Calculated properties

formula	space group	system	functional	mean surface energy [J/m²]	mean tensile surface stress averaged over directions [N/m]
ZrRh$_3$B	Pm$\bar{3}$m, No. 221	(110) surface plane, 2 Rh termination above ZrRhB and, on the other side, ZrRhB termination above 2 Rh	r²SCAN	2.46	2.2